According to r²SCAN+rVV10, monoclinic Zn2P2S6 (#12) has a frequency of the softest optical mode at the Brillouin-zone center of 57 1/cm and a wavenumber of the highest vibrational mode at the Brillouin zone center with TO–LO splitting of 603 1/cm.

At the r²SCAN+rVV10 level, orthorhombic KAuS (#63) shows a frequency of the softest optical mode at the Brillouin-zone center of 52 1/cm and a wavenumber of the highest vibrational mode at the Brillouin zone center with TO–LO splitting of 348 1/cm.

At the r²SCAN+rVV10 level, tetragonal RaIF (#129) shows a frequency of the softest optical mode at the Brillouin-zone center of 59 1/cm, a wavenumber of the highest vibrational mode at the Brillouin zone center with TO–LO splitting of 287 1/cm and a mean polar phonon frequency of 91 1/cm.

According to r²SCAN+rVV10, monoclinic BiS2 (#12) has a frequency of the softest optical mode at the Brillouin-zone center of 27 1/cm, a wavenumber of the highest vibrational mode at the Brillouin zone center with TO–LO splitting of 494 1/cm and a mean polar phonon frequency of 79 1/cm.

According to r²SCAN+rVV10, TaNbN2Cl2 (Pmm2) has a frequency of the softest optical mode at the Brillouin-zone center of 128 1/cm and a frequency of the highest optical mode at q = 0 neglecting LO–TO splitting of 617 1/cm.

According to r²SCAN+rVV10, Li6TeO6 (R-3) has a frequency of the softest optical mode at the Brillouin-zone center of 149 1/cm and a wavenumber of the highest vibrational mode at the Brillouin zone center with TO–LO splitting of 773 1/cm.

According to r²SCAN+rVV10, monoclinic KMo3O9 (#12) has a frequency of the softest optical mode at the Brillouin-zone center of -62 1/cm and a frequency of the highest optical mode at q = 0 neglecting LO–TO splitting of 1017 1/cm.

According to r²SCAN+rVV10, hexagonal Ba2(NO3)(OH)3 (#189) has a frequency of the softest optical mode at the Brillouin-zone center of -12 1/cm and a wavenumber of the highest vibrational mode at the Brillouin zone center with TO–LO splitting of 3765 1/cm.

At the r²SCAN+rVV10 level, orthorhombic KGe7As8P3 (#26) shows a frequency of the softest optical mode at the Brillouin-zone center of 40 1/cm and a wavenumber of the highest vibrational mode at the Brillouin zone center with TO–LO splitting of 377 1/cm.

According to r²SCAN, LaRh2B2C (I4/mmm) has a frequency of the softest optical mode at the Brillouin-zone center of 105 1/cm and a frequency of the highest optical mode at q = 0 neglecting LO–TO splitting of 1204 1/cm.

At the r²SCAN+rVV10 level, Ruddlesden-Popper Rb3Cd2Cl7 shows a frequency of the softest optical mode at the Brillouin-zone center of 30 1/cm, a wavenumber of the highest vibrational mode at the Brillouin zone center with TO–LO splitting of 290 1/cm and a mean polar phonon frequency of 65 1/cm.

At the r²SCAN+D4 level, monoclinic BiThO3(IO3) (#14) shows a frequency of the softest optical mode at the Brillouin-zone center of 41 1/cm, a wavenumber of the highest vibrational mode at the Brillouin zone center with TO–LO splitting of 787 1/cm and a minimum eigenvalue of the static dielectric tensor of 19.41.

At the r²SCAN+rVV10 level, rhombohedral K3AuSe2 (#167) shows a frequency of the softest optical mode at the Brillouin-zone center of 48 1/cm and a wavenumber of the highest vibrational mode at the Brillouin zone center with TO–LO splitting of 252 1/cm.

At the r²SCAN+rVV10 level, Si3(BO3)4 (I-43d) shows a frequency of the softest optical mode at the Brillouin-zone center of 56 1/cm and a wavenumber of the highest vibrational mode at the Brillouin zone center with TO–LO splitting of 1498 1/cm.

According to r²SCAN+rVV10, monoclinic AgBi(IO3)4 (#9) has a frequency of the softest optical mode at the Brillouin-zone center of 31 1/cm, a wavenumber of the highest vibrational mode at the Brillouin zone center with TO–LO splitting of 817 1/cm and a minimum eigenvalue of the static dielectric tensor of 18.51.

At the r²SCAN+rVV10 level, zinc-blende MgSe (#216) shows a frequency of the softest optical mode at the Brillouin-zone center of 277 1/cm, a wavenumber of the highest vibrational mode at the Brillouin zone center with TO–LO splitting of 345 1/cm and a mean polar phonon frequency of 277 1/cm.

According to r²SCAN+rVV10, Cs2KSc3Hf2S10 (C2/m) has a frequency of the softest optical mode at the Brillouin-zone center of 19 1/cm and a wavenumber of the highest vibrational mode at the Brillouin zone center with TO–LO splitting of 369 1/cm.

At the r²SCAN+rVV10 level, BiTeI (F-43m) shows a frequency of the softest optical mode at the Brillouin-zone center of 29 1/cm, a wavenumber of the highest vibrational mode at the Brillouin zone center with TO–LO splitting of 149 1/cm and a mean polar phonon frequency of 65 1/cm.

At the r²SCAN level, triclinic Mg5ScAl7Si5N18 (#1) shows a frequency of the softest optical mode at the Brillouin-zone center of 123 1/cm, a wavenumber of the highest vibrational mode at the Brillouin zone center with TO–LO splitting of 1033 1/cm and a mean polar phonon frequency of 474 1/cm.

According to r²SCAN+rVV10, monoclinic HgTe2O5 (#14) has a frequency of the softest optical mode at the Brillouin-zone center of 24 1/cm, a wavenumber of the highest vibrational mode at the Brillouin zone center with TO–LO splitting of 795 1/cm and a minimum eigenvalue of the static dielectric tensor of 10.01.

According to r²SCAN+D4, orthorhombic Te2SeO7 (#62) has a frequency of the softest optical mode at the Brillouin-zone center of 16 1/cm, a wavenumber of the highest vibrational mode at the Brillouin zone center with TO–LO splitting of 990 1/cm and a minimum eigenvalue of the static dielectric tensor of 9.30.

At the PBEsol level, beta-PdH shows a frequency of the softest optical mode at the Brillouin-zone center of 156 1/cm and a frequency of the highest optical mode at q = 0 neglecting LO–TO splitting of 156 1/cm.

According to r²SCAN+rVV10, monoclinic Cd2At2IO9(IO3) (#4) has a frequency of the softest optical mode at the Brillouin-zone center of 40 1/cm, a wavenumber of the highest vibrational mode at the Brillouin zone center with TO–LO splitting of 787 1/cm and a minimum eigenvalue of the static dielectric tensor of 13.83.

At the r²SCAN+rVV10 level, RbAuP (Cmce) shows a frequency of the softest optical mode at the Brillouin-zone center of 39 1/cm and a wavenumber of the highest vibrational mode at the Brillouin zone center with TO–LO splitting of 421 1/cm.

At the r²SCAN+rVV10 level, tetragonal PbCdCl4 (#88) shows a frequency of the softest optical mode at the Brillouin-zone center of 33 1/cm, a wavenumber of the highest vibrational mode at the Brillouin zone center with TO–LO splitting of 272 1/cm and a mean polar phonon frequency of 52 1/cm.

At the r²SCAN+rVV10 level, MgS2O7 (P-1) shows a frequency of the softest optical mode at the Brillouin-zone center of 67 1/cm and a wavenumber of the highest vibrational mode at the Brillouin zone center with TO–LO splitting of 1384 1/cm.

According to r²SCAN+rVV10, hexagonal NaZnP (#194) has a frequency of the softest optical mode at the Brillouin-zone center of 68 1/cm, a wavenumber of the highest vibrational mode at the Brillouin zone center with TO–LO splitting of 395 1/cm and a mean polar phonon frequency of 165 1/cm.

According to r²SCAN+rVV10, monoclinic Rb2ZnTe3 (#12) has a frequency of the softest optical mode at the Brillouin-zone center of 21 1/cm and a wavenumber of the highest vibrational mode at the Brillouin zone center with TO–LO splitting of 201 1/cm.

At the r²SCAN+rVV10 level, tetragonal CuGa3P2S2 (#115) shows a frequency of the softest optical mode at the Brillouin-zone center of 74 1/cm and a wavenumber of the highest vibrational mode at the Brillouin zone center with TO–LO splitting of 403 1/cm.

According to r²SCAN+D4, orthorhombic WTe2O7 (#31) has a frequency of the softest optical mode at the Brillouin-zone center of 41 1/cm, a wavenumber of the highest vibrational mode at the Brillouin zone center with TO–LO splitting of 946 1/cm and a minimum eigenvalue of the static dielectric tensor of 15.22.

According to r²SCAN, YMgIr4 (F-43m) has a frequency of the softest optical mode at the Brillouin-zone center of 45 1/cm and a frequency of the highest optical mode at q = 0 neglecting LO–TO splitting of 244 1/cm.

According to r²SCAN+rVV10, monoclinic YScBrCl2 (#12) has a frequency of the softest optical mode at the Brillouin-zone center of 70 1/cm and a wavenumber of the highest vibrational mode at the Brillouin zone center with TO–LO splitting of 283 1/cm.